Crystal & Space group & Method & Mean atomic volume [Å³/atom] \\
\hline
LiCu2PSe4 & I-4 & DFT (PBEsol) & 20.5 \\
Ta6Au5C4 & R-3m & DFT (r2SCAN) & 14.4 \\
Ca5Cd2O7 & R-3m & r2SCAN+rVV10 & 13.4 \\
Mg3ZnO4 & P63/mmc & r2SCAN+rVV10 & 11.0 \\
RbKPdTeO5 & C2/m & DFT (r2SCAN) & 19.0 \\
Ba4LaO5 & I4 & DFT (r2SCAN) & 20.3 \\
Cu2CdO4 & P2/c & DFT (r2SCAN) & 12.3 \\
Al4SiS8 & F-43m & r2SCAN+rVV10 & 18.1 \\
HfZr2C3 & Immm & DFT (r2SCAN) & 12.9 \\
AlZr2Ti2TaN6 & C2/m & DFT (r2SCAN) & 10.3 \\
Ir2N & P63/mmc & r2SCAN+rVV10 & 11.8 \\
Au3GeTe4 & I-42m & r2SCAN+rVV10 & 29.7 \\